1. LaIrIn4 in Pmma, neutral La vacancy, 24-atom cell: HSE06 (remark: doubtful: the average over energy may be far from the value at the Fermi level itself, and can even change the other way) mean density of states in a window of roughly ±0.4 eV centred on E$_F$ 0.251 states/eV per atom